First-principles data

the reaction Al(CH3)Cl2* → AlCl2* + CH3* on Ru(0001) by rev-vdW-DF2 (remark: this method puts whole depositions too far uphill; a bond is so stretched that an adsorbate may be little more than its pieces) → ΔEr (each adsorbed species calculated separately) 0.03 eV
the reaction NBN* → BN* + N* on Mo(321) by r2SCAN+rVV10//rev-vdW-DF2 (remark: not checked against measurements) → ΔEr (each adsorbed species calculated separately) -0.20 eV
CH3CH(CH2)CH3 ligand loss from adsorbed Al(CH3CH(CH2)CH3)(acac) giving surface-bound Al(acac) and CH3CH(CH2)CH3 species on RhAl(110) (Al/Rh-terminated), acac: acetylacetonate by RPBE//rev-vdW-DF2 (remark: this method puts whole depositions too far uphill) → ΔEr (each adsorbed species calculated separately) -0.63 eV
W(110) (clean surface), reaction HfCl4 → HfCl3* + Cl*, 1.13 nm² periodic slab model by optB88-vdW//r2SCAN+rVV10 (remark: not checked against measurements; other bonds change too) → reaction energy before product desorption, relative to the separated reactants -2.48 eV